formula & symmetry & system & functional & calculated energy band gap [eV] \\
\hline
cubic Co4GaSe8 (001) & F-43m & 15.0 Å thick film & BLYP & 0.00 \\
monoclinic AlAsGeSr2 (100) & P2_1/m & 14.6 Å thick film & HISS & 0.71 \\
Rb2NaNiF6 & Fm-3m & (110) surface, 5.9 Å film & HSE & 3.47 \\
monoclinic BaCu4P2 & C2/m & - & HSEsol+SOC & 0.00 \\